First-principles data

Si3H, sheet by r2SCAN meta-GGA → ionisation energy 4.97 eV